Computed values

Compound & Symmetry & Case & Functional & Remark & Surface energy [J/m²] \\
\hline
Na$_2$Mg(SO$_3$)$_2$·2H$_2$O(001) & P$\bar{1}$ & - & r2SCAN+rVV10 & - & 0.27 \\
Ti$_3$NbFe$_6$Sb$_4$(021) & Cmm2 & - & r²SCAN & - & 1.54 \\
ordered CsSn$_{0.5}$Ge$_{0.5}$Cl$_3$(111) & Fm$\bar{3}$m & - & r²SCAN & - & 0.11 \\
FeNi$_2$Ge$_2$(001) & Cm & - & r²SCAN & - & 1.38 \\
Fr$_3$KPt$_2$BiSb$_3$(011) & Pmn2$_1$ & - & r2SCAN+rVV10 & - & 0.27 \\
W2Al4Si & C2/m & (10-1) surface & r²SCAN & - & 1.89 \\
BiCuP$_2$Se$_6$(0001) & R$\bar{3}$ & - & r2SCAN+rVV10 & - & 0.14 \\
ZnGa2Sb2Te & Imm2 & (011) surface & r²SCAN & - & 0.61 \\
ZrWN$_2$(201) & C2/m & - & r²SCAN & - & 1.86 \\
Nb8Mn12Be3Al & P2/m & (101) surface & r²SCAN & - & 2.56 \\
TlAg$_2$AsS$_4$(101) & I$\bar{4}$2m & - & r²SCAN & may be polar & 0.30 \\
wurtzite CdTe & P63mc & (10-10) surface & r2SCAN+rVV10 & - & 0.33 \\
Cu$_3$Sn(010) & Cmcm & - & r²SCAN & - & 0.91 \\
BaPtI$_4$(101) & I4/mcm & - & r²SCAN & - & 0.18 \\
MgScZrN$_3$(01$\bar{1}$1) & P3m1 & - & r²SCAN & - & 2.02 \\
TaNb3Mn8Sn4 & Pm-3m & (110) surface & PBEsol & - & 1.93 \\